Computed values

silver indium sulfide (AgInS₂) (space group R3̄m), element: Ag / r2SCAN, harmonic / lowest Γ-point optical phonon frequency (r2SCAN, negative if imaginary) 61 1/cm / r2SCAN frequency of the highest-lying Γ phonon before the LO-TO correction 279 1/cm / lowest cell-doubling phonon frequency (r2SCAN, negative if imaginary) 29 1/cm / r2SCAN most negative phonon frequency (0 if no imaginary modes) 0 1/cm / maximum phonon frequency (r2SCAN) 295 1/cm / mean phonon wavenumber at the r²SCAN level 148 1/cm
Fe-Pd-Al compound FePd₆Al (space group Fm3̄m) / r2SCAN meta-GGA / formation energy -0.38 eV/atom
CaAlSiH (space group P3m1) / r2SCAN meta-GGA / atomic volume 17.4 Å³ per atom
BiTh₃Se₄I (space group Pm) / HSEsol / formation energy -1.64 eV/atom
Mn₅ZrSi₈O₂₄ (space group P4/nbm) / r2SCAN+U+rVV10 / atomic volume 10.7 Å³ per atom
lithium protactinium nitride (LiPaN₂) (space group Fm3̄m) / r2SCAN meta-GGA / magnetization M 0.00 Bohr magnetons per atom
As₂I₄ (space group P1̄) / r2SCAN meta-GGA / calculated E_gap 1.76 eV
LiBa₄Sb₃O₁₂ (space group Im3̄m) / r2SCAN meta-GGA / mass per unit volume 6.61 g/cm³ / energy relative to competing phases -41 meV atom⁻¹ / atomization energy per atom 4.95 eV/atom
Cr₂CCl₂ (space group P3̄m1), transition: Néel / r2SCAN+rVV10 fit to orders / molecular-field Néel point (fit to ordered spin states) 2690 K / Curie–Weiss temperature Θ_CW from exchange parameters fitted to magnetic orderings -616 K / width of the magnon spectrum from mapping the energies of magnetic orders onto a spin model 606 meV / magnon velocity from energy mapping 115.2 km/s
NaCuFe2S4 (space group Pmn21) / r2SCAN meta-GGA / formation energy -0.70 eV/atom
Li₆NI₃ (space group I4/m) / r2SCAN meta-GGA / mass per unit volume 3.36 g/cm³ / energy relative to competing phases 15 meV atom⁻¹ / atomization energy per atom 2.82 eV/atom
rubidium lithium beryllium oxide (RbLiBe₂O₃) (space group Cmcm) / r2SCAN+rVV10 / magnetization M 0.00 Bohr magnetons per atom